SevenNet-l3i5 (machine-learned potential) gives Ag2CdGeS2Se2 (space group #42) a shear modulus (Hill average) of 12.09 GPa, a Young's modulus (Hill average) of 33.43 GPa, a Poisson's ratio (Hill average) of 0.383, a longitudinal speed of sound in a polycrystal of 3.544 km/s, a transverse speed of sound in a polycrystal of 1.544 km/s and an elastic Debye temperature of 176.4 K.
PET-OMAD-S (machine-learned potential) gives TaPd6Sb (space group #123) a shear modulus (Hill average) of 57.79 GPa, a Young's modulus (Hill average) of 156.9 GPa, an elastic constant C11 of 246.2 GPa, an elastic constant C12 of 131.8 GPa, an elastic constant C13 of 159.9 GPa and an elastic constant C33 of 256.6 GPa.
PET-OMAD-S (machine-learned potential) predicts that In2BiSbS4 (space group #10) has a shear modulus (Hill average) of 18.02 GPa, a Young's modulus (Hill average) of 48.27 GPa, a Poisson's ratio (Hill average) of 0.339, a longitudinal speed of sound in a polycrystal of 3.546 km/s, a transverse speed of sound in a polycrystal of 1.750 km/s and an elastic Debye temperature of 201.9 K.
PET-OMAD-S (machine-learned potential) predicts that CaInN (space group #129) has a shear modulus (Hill average) of 48.86 GPa, a Young's modulus (Hill average) of 120.7 GPa, an elastic constant C11 of 125.3 GPa, an elastic constant C12 of 49.50 GPa, an elastic constant C13 of 32.90 GPa and an elastic constant C33 of 215.4 GPa.
PET-OMat-S (machine-learned potential) gives WIr2Ni (space group #123) a shear modulus (Hill average) of 126.4 GPa, a Young's modulus (Hill average) of 332.1 GPa, an elastic constant C11 of 419.4 GPa, an elastic constant C12 of 234.3 GPa, an elastic constant C13 of 232.0 GPa and an elastic constant C33 of 448.1 GPa.
DFT (r2SCAN) predicts that InAlP2 (space group Pmm2) has a shear modulus (Hill average) of 42.17 GPa, a Young's modulus (Hill average) of 107.5 GPa, a Poisson's ratio (Hill average) of 0.275, a Vickers hardness (empirical estimate) of 6.368 GPa and a longitudinal speed of sound in a polycrystal of 6.065 km/s.
SevenNet-0 (machine-learned potential) gives Sr4NiPtCu2P4 (space group #44) a shear modulus (Hill average) of 25.01 GPa, a Young's modulus (Hill average) of 67.42 GPa, a highest zone-centre vibration of the computed cell of 324.8 cm⁻¹, an energy of mixing from Sr2NiCuP2 and Sr2PtCuP2 in the P-6m2 structure of -10.66 meV/atom, a Poisson's ratio (Hill average) of 0.348 and a longitudinal speed of sound in a polycrystal of 4.373 km/s.
MACE-MPA-0 (machine-learned potential) predicts that Bi2In2SO5 (space group #1) has a shear modulus (Hill average) of 30.22 GPa, a Young's modulus (Hill average) of 80.55 GPa, a highest zone-centre vibration of the computed cell of 501.5 cm⁻¹, an energy of mixing from BiInO3 and BiInS3 in the R-3 structure of 29.36 meV/atom, a Poisson's ratio (Hill average) of 0.333 and a longitudinal speed of sound in a polycrystal of 4.006 km/s.
PET-OMat-S (machine-learned potential) gives BaCaCuIn (space group #160) a shear modulus (Hill average) of 7.65 GPa, a Young's modulus (Hill average) of 20.17 GPa, an elastic constant C11 of 43.25 GPa, an elastic constant C12 of 22.90 GPa, an elastic constant C13 of 14.83 GPa and an elastic constant C33 of 14.23 GPa.
MACE-MPA-0 (machine-learned potential) gives SrYZn4 (space group #71) a shear modulus (Hill average) of 24.74 GPa, a Young's modulus (Hill average) of 62.37 GPa, a Poisson's ratio (Hill average) of 0.261, a longitudinal speed of sound in a polycrystal of 3.785 km/s, a transverse speed of sound in a polycrystal of 2.154 km/s and an elastic Debye temperature of 251.6 K.
DFT-PBEsol gives GdTeF (space group #129) a shear modulus (Hill average) of 42.39 GPa, a Young's modulus (Hill average) of 107.8 GPa, an elastic constant C11 of 126.3 GPa, an elastic constant C12 of 64.03 GPa, an elastic constant C13 of 57.45 GPa and an elastic constant C33 of 104.0 GPa.
DFT-PBEsol predicts that TeO3 (space group #167) (at 2 GPa) has a shear modulus (Hill average) of 103.0 GPa, a Young's modulus (Hill average) of 234.9 GPa, an elastic constant C11 of 212.3 GPa, an elastic constant C12 of -9.27 GPa, an elastic constant C13 of 92.05 GPa and an elastic constant C33 of 274.9 GPa.
MACE-MPA-0 (machine-learned potential) gives HfAg (space group #11) a shear modulus (Hill average) of 20.55 GPa, a Young's modulus (Hill average) of 57.34 GPa, a Poisson's ratio (Hill average) of 0.395, a longitudinal speed of sound in a polycrystal of 3.161 km/s, a transverse speed of sound in a polycrystal of 1.317 km/s and an elastic Debye temperature of 163.2 K.
PET-OMat-S (machine-learned potential) gives BaZnInSn (space group #160) a shear modulus (Hill average) of 15.94 GPa, a Young's modulus (Hill average) of 40.88 GPa, an elastic constant C11 of 56.41 GPa, an elastic constant C12 of 22.39 GPa, an elastic constant C13 of 20.10 GPa and an elastic constant C33 of 45.92 GPa.
MACE-MPA-0 (machine-learned potential) gives La6N4TeS (space group #12) a shear modulus (Hill average) of 40.55 GPa, a Young's modulus (Hill average) of 105.2 GPa, a Poisson's ratio (Hill average) of 0.297, a longitudinal speed of sound in a polycrystal of 4.606 km/s, a transverse speed of sound in a polycrystal of 2.473 km/s and an elastic Debye temperature of 293.9 K.
rVV10 predicts that BaOBr (space group C2/m) has a shear modulus (Hill average) of 9.14 GPa, a Young's modulus (Hill average) of 24.86 GPa and a Poisson's ratio (Hill average) of 0.360.